Calculated properties

gas-phase reaction Si(NMe2)3(OAc) → Si(NMe2)3 + OAc by a collision-limit estimate on CCSD(T)//PBE0-D3(BJ) (remark: not checked against measurements; the program warned about an electronic state) → log10 of an upper bound on the high-pressure rate constant in s⁻¹ (200 °C) -37.7, log10 of an upper bound on the high-pressure rate constant in s⁻¹ (300 °C) -27.6, log10 of an upper bound on the high-pressure rate constant in s⁻¹ (400 °C) -20.5
gas-phase reaction ZnMePh → ZnMe + Ph by a collision-limit estimate on PBE0-D3(BJ) (remark: not checked against measurements) → log10 of an upper bound on the high-pressure rate constant in s⁻¹ (200 °C) -18.3, log10 of an upper bound on the high-pressure rate constant in s⁻¹ (300 °C) -11.9, log10 of an upper bound on the high-pressure rate constant in s⁻¹ (400 °C) -7.4
gas-phase reaction TiF(OMe)3 → TiF(OMe)2 + OMe by a collision-limit estimate on ωB97M(2)//PBE0-D3(BJ) (remark: not checked against measurements) → log10 of an upper bound on the high-pressure rate constant in s⁻¹ (200 °C) -24.5, log10 of an upper bound on the high-pressure rate constant in s⁻¹ (300 °C) -16.8, log10 of an upper bound on the high-pressure rate constant in s⁻¹ (400 °C) -11.4
gas-phase reaction PtCl → Pt + Cl by a collision-limit estimate on CCSD(T)//PBE0-D3(BJ) (remark: not checked against measurements; spin-orbit coupling is treated only roughly; a ground state's spin is unsure; the program warned about an electronic state) → log10 of an upper bound on the high-pressure rate constant in s⁻¹ (200 °C) -16.9, log10 of an upper bound on the high-pressure rate constant in s⁻¹ (300 °C) -11.3, log10 of an upper bound on the high-pressure rate constant in s⁻¹ (400 °C) -7.4